First-principles data

Compound; Symmetry; Functional; Remark; Result; observed
ZrNi2Si2 (zirconium nickel silicide); I4/mmm; PBEsol; -; electrical resistivity at 300 K 12 μΩ-cm; -
AlB2O12P3; P1; r2SCAN; -; net magnetic moment μ 0.0 μB/atom; -
GaNaOSe; P63/m; the Wannier-Mott model (on r2SCAN's masses and permittivity); by the Wannier-Mott model; calculated exciton binding energy included in the optical gap 0.37 eV; -
CsNbMoO6 (cesium niobium molybdenum oxide); Cc; r2SCAN; -; volume 16 Å^3/atom; -
Th3TlN (thorium thallium nitride); Pm-3m; r2SCAN; -; net magnetic moment μ 0.0 μB/atom; -
lanthanum oxide iodide (LaOI); P4/nmm; r2SCAN+D4; -; "theoretical density 5.83 g/cm^3; energy relative to the most stable decomposition products -180 meV per atom"; -
Bi2C4O6; C2/m; r2SCAN+rVV10; -; "min. optical phonon freq. 47 cm^-1; highest zone-centre vibrational frequency including the LO shift 1813 cm^-1; total hyperbolic bandwidth 485 cm^-1; lowest IR-active phonon frequency 67 cm^-1"; -
CaNiH3 (calcium nickel hydride); Pm-3m; r2SCAN, from the Fermi surface; -; direction-averaged plasma frequency 5.26 eV; -
InCrF4 (indium chromium fluoride); P4/mmm; HSE06; -; calculated smallest direct gap 3.99 eV; -
HSeTl; I4/m; r2SCAN; -; "hole effective mass in the heaviest direction 0.50 m_0; splitting between the top two valence bands at the VBM 0.57 eV; minimum energy separation to the next conduction band for states near the CBM 0.00 eV; smallest separation ΔE_min to the next band for near-edge hole states 0.53 eV; magnitude of the exchange splitting of the conduction band edge 0.00 eV; magnitude of the exchange splitting of the valence band edge 0.00 eV"; -
Na3SbS4; I-43m; PBEsol; -; theoretical density 2.95 g/cm^3; -
K2OS2Ti; C2/c; r2SCAN+rVV10; -; net magnetic moment μ 0.0 μB/atom; -
Pd4PbAs3; Imm2; r2SCAN; -; "spectral width of the hyperbolic region 0.00 eV; chroma C* 5; lightness L* 80; a* (+ red, − green) 2; colour coordinate b* 4; minimum plasma frequency over polarization directions 3.29 eV"; -
La2MgSi3O10; P-1; r2SCAN; -; "high-frequency dielectric constant ε∞ 3.43; lowest optical phonon frequency at Γ 81 cm^-1; highest zone-centre vibrational frequency including the LO shift 1049 cm^-1; mean polar phonon frequency 172 cm^-1"; -
CuTh2N3 (copper thorium nitride); Immm; r2SCAN+rVV10; -; "theoretical density 9.49 g/cm^3; cohesive energy Ec 6.59 eV per atom"; -
Lu-Rh compound LuRh3; Pm-3m; r2SCAN+rVV10; -; "theoretical density 12.97 g/cm^3; energy relative to the most stable decomposition products 7 meV per atom; cohesive energy Ec 6.10 eV per atom; D(EF) 0.90 per eV per atom"; -
sodium tetrachlorozincate (Na2ZnCl4); I-42m; r2SCAN+rVV10; -; volume 29 Å^3/atom; -
Ag3AsI6; R3; r2SCAN+rVV10; -; volume 36 Å^3/atom; -
Hf-Pd-Bi compound Hf3Pd4Bi4; I-42m; r2SCAN; -; volume 24 Å^3/atom; -
NaZrCl4; P-1; the Bethe-Salpeter equation (on r2SCAN's bands); -; "S1 exciton binding energy (BSE) 1.708 eV; singlet–triplet exchange splitting of the lowest exciton 480.7 meV"; -
Pb-Sn-Bi compound PbSnBi2; R-3m; r2SCAN; -; "theoretical density 9.47 g/cm^3; energy relative to the most stable decomposition products 78 meV per atom; cohesive energy Ec 2.58 eV per atom; D(EF) 0.54 per eV per atom"; -
chalcopyrite ZnSiP2; I-42d; r2SCAN+rVV10, averaged at 300 K; -; avg. mh* 0.46 m_0; hole mass 0.4 m_e (300 K, Hall effect)
CsKNa2Te2 (cesium potassium sodium telluride); P4mm; r2SCAN+rVV10, at 300 K with vibrations; -; mean atomic volume at T = 300 K (r²SCAN, lattice vibrations included) 38.31 Å^3/atom; -
BaLaO9RbTi3; Cm; PBEsol; -; theoretical density 5.84 g/cm^3; -